Simulation summary

Calculations on the (010) surface of MnBiO4 in Cmmm (13.5 Å film) with r2SCAN+rVV10 (remark: doubtful: it includes the strain energy of another functional's geometry) yield an E_surf of 0.9 J/m².
Calculations on Al4NP3 in #160 with DFT-LDA yield an effective mass of electrons of 0.18 mₑ.
Calculations on neutral Vac_Zr (8-fold site) in Zr5Sn3C in #193 (supercell size: 36 atoms, reference: pure elements) with r2SCAN meta-GGA yield an E_form of 1.8 eV.
With HSE12s, we obtain for K_Sr in Sr2IrAuC in #123 (1-in-12 replacement) an average DOS within approximately ±0.4 eV of the Fermi level of 0.268 states/eV per atom.
With HSE06 hybrid DFT, we obtain for a (010) slab of BaAu2GeTe4 in #23 (11.9 Å thick) a computed lowest direct band-gap energy E_dir of 1.401 eV.
With r2SCAN meta-GGA, we obtain for a (100) slab of UPd2Ge2 in #139 (8.2 Å thick) (remark: not the ground state) a net magnetization of 0.6 Bohr magnetons per atom.
With r2SCAN meta-GGA, we obtain for Cs2InBiI6 in R-3 a hole effective mass m_h* harmonically averaged over directions of 0.095 mₑ.
Calculations on Si substituting for Sb in CsNaSb in I4/mmm (1 in 10) with DFT (PBEsol) yield an average DOS within approximately ±0.4 eV of the Fermi level of 0.304 states/eV per atom.
With DFT-LDA, we obtain for CoCuCrS4 in #16 (remark: doubtful) an average volume per atom of 18 Å3/atom.
Calculations on a (100) slab of Al3PAs2 in #5 (17.8 Å thick) with DFT (PBEsol) yield a VBM depth below vacuum of 5.4 eV.
Calculations on Ca2MnNi3As4 in #21 with DFT-LDA yield an average DOS within approximately ±0.4 eV of the Fermi level of 0.494 states/eV per atom, a degree of spin polarisation around E_F of 5.13 % and a maximum spin magnetic moment on a single atom of 3.707 μ_B.
Calculations on ZrTa2MoSi2 in #42 with DFT (PBEsol) yield an average volume per atom of 16 Å3/atom.
With HSE06 hybrid DFT, we obtain for a (110) slab of Sc5Fe in #12 (12.2 Å thick) a computed band-gap energy of 0.0 eV.
With r2SCAN meta-GGA, we obtain for Ta substituting for Ti in Ti3Rh2In3 in P-62m (1 in 9) a lattice parameter a of 7.285 Å, a length of lattice vector c of 3.075 Å, a mean dopant-site bond length (CN = 12) of 2.923 Å and a relative change in volume per atom of 0.401 %.
Calculations on a neutral Pd vacancy in YRh2PdGa4 in R-3m (32-atom cell, from the pure elements) with PET-MAD-S 1.6 (machine-learned potential) yield an E_form of 0.9 eV.
Calculations on vanadium at the Si position in orthorhombic barium orthosilicate in #62 (1-in-4 replacement) with DFT (PBEsol) yield a net spin magnetic moment per cell of 1 μ_B and a maximum spin magnetic moment on a single atom of 0.654 μ_B.
Calculations on Cu2CdSnS3Se in #8 with HSE06 hybrid DFT yield a computed electronic gap between occupied and empty levels of 1.080 eV.
With r2SCAN meta-GGA, we obtain for a (11-20) slab of ordered Hg0.75Zn0.25Te in #160 (4.5 Å thick) an E_surf of 0.1 J/m².
Calculations on Sn substituting for In in InGaAl2Sb4 in P-42m (1 in 6) with rev-vdW-DF2 (remark: doubtful: the cell isn't fully relaxed) yield an energy of substitution of 0.2 eV.
Calculations on ZrNi2Si6 in #71 with r2SCAN meta-GGA yield an average DOS within approximately ±0.4 eV of the Fermi level of 0.380 states/eV per atom.
Calculations on Ag2GeS3 in #14 with MACE-MPA-0 (machine-learned potential) yield a formation energy from the elements of -0.2 eV/atom. When Ag2GeS3 (Cmc21) is measured, the formation enthalpy is -198 kJ/mol (298 K, EMF).
With SG4, we obtain for Hf_Nb in Cr3Si-type Nb3Si (1-in-24 replacement) an energy of substitution of 0.4 eV.
Calculations on Hg5SSeTe3 in #8 with B3LYP yield a computed largest gap near E_F of 0.431 eV and a computed electronic gap between occupied and empty levels of 0.431 eV.
With r2SCAN+SOC, we obtain for Pd3InSn2 in #63 (remark: doubtful: it includes the strain energy of another functional's geometry) a formation energy from the elements of -0.5 eV/atom.
With HLE16, we obtain for the (100) surface of AgCuIn2Se4 in I-42m (8.9 Å film) an electron affinity of 6.3 eV.
With SOGGA, we obtain for a (10-11) slab of RhPt4 in #166 (9.5 Å thick) an average DOS within approximately ±0.2 eV of the Fermi level of 1.872 states/eV per atom.
Calculations on HfTi2Fe3Rh3Ga3 in #44 with MACE-MPA-0 (machine-learned potential) yield an average volume per atom of 14 Å3/atom.
Calculations on O_N (site 2 of 2) in In4N2PAs in #160 (1-in-8 replacement) with DFT (PBEsol) yield an average DOS within approximately ±0.4 eV of the Fermi level of 0.137 states/eV per atom.
With HSE03, we obtain for the (100) surface of Cu2FeSnS4 in I-42m (13.5 Å film) (remark: not the ground state) a maximum spin magnetic moment on a single atom of 3.570 μ_B.
Calculations on a 2D slab of Bi2Se2Te in #160 (3-layer stack) with PET-OMat-S+D3(BJ) (machine-learned potential) yield a cleavage energy E_cl of 0.4 J/m².
With MACE-MPA-0 (machine-learned potential), we obtain for the (001) surface of CrIr4 in I4/m (5.7 Å film) an E_surf of 2.7 J/m².
With DFT-LDA, we obtain for Lu_Y in fergusonite yttrium niobate in #15 (1-in-4 replacement) (remark: doubtful: it includes the strain energy of another functional's geometry) an energy of substitution of 0.4 eV.